cesium hexachlorotungstate(V) (C2/c) was studied in HSE06, where its electronic permittivity equals 3.46, its refractive index equals 1.86, its birefringence equals 0.035, its reflectance below the gap equals 0.091 and its electronic polarisability equals 24.0 Å³ per formula unit.

Within HSE06+SOC, ZrSeS (P3m1) is found to have a undoped carriers of each sign (600 K) of 1.1e+15 per cm³ and a undoped carriers of each sign (900 K) of 1.1e+17 per cm³.